When a palladium substitutional on hafnium (PdHf) in monoclinic HfO₂ (in its lowest form at each charge) is calculated with DD-r2SCAN (remark: the supercell may bias an open shell's anisotropy; not checked against measurements), the change in formation energy per unit tensile biaxial strain in the (001) plane for charge state -1 with the Fermi level at the valence band maximum is -42 meV/% and the strain sensitivity of the charged-state formation energy at the VBM, q = -1, uniaxial tensile stress along [100], signed per unit tensile strain is -77 meV/%. We ran hybrid DFT (HSE06) on Zn on Si's site in alpha-quartz SiO2 (P3221) (in its lowest form at each charge) (remark: the supercell may bias an open shell's anisotropy; not checked against measurements) and found that its change in formation energy per unit tensile biaxial strain in the (001) plane for charge state -1 with the Fermi level at the valence band maximum is -53 meV/%, its rate of change of the formation energy with uniaxial-stress tensile strain along [100], q = -1, Fermi energy at the valence band edge, lowest value over orientations is -35 meV/% and its upper limit over orientations of the formation energy vs. tensile strain slope, uniaxial stress along [100], charge -1, Fermi energy at the valence band edge is -6 meV/%. When a scandium substitutional on indium (ScIn) in c-In₂O₃ (in its lowest form at each charge) is calculated with HSEsol (remark: the supercell may bias an open shell's anisotropy; not checked against measurements), the lowest (most negative or least positive) strain derivative of the formation energy among defect orientations, (001) biaxial tension, charge state +1, Fermi level at the valence band maximum is -34 meV/%, the largest (most positive) strain derivative of the formation energy among defect orientations, (001) biaxial tension, charge state +1, Fermi level at the valence band maximum is 40 meV/%, the rate of change of the formation energy with uniaxial-stress tensile strain along [110], q = +1, Fermi energy at the valence band edge, lowest value over orientations is -13 meV/% and the upper limit over orientations of the formation energy vs. tensile strain slope, uniaxial stress along [110], charge +1, Fermi energy at the valence band edge is 29 meV/%. We ran DFT (r2SCAN) on a manganese substitutional on gallium (MnGa) in monoclinic Ga₂O₃ (in its lowest form at each charge) (remark: the supercell may bias an open shell's anisotropy; not checked against measurements) and found that its change in formation energy per unit tensile biaxial strain in the (001) plane for charge state -1 with the Fermi level at the valence band maximum is -122 meV/% and its strain sensitivity of the charged-state formation energy at the VBM, q = -1, uniaxial tensile stress along [100], signed per unit tensile strain is -29 meV/%.